Simulation summary

Ca3RhCu in Pmmn, (001) surface, 6.5 Å film by DFT-PBEsol => work function 3.42 eV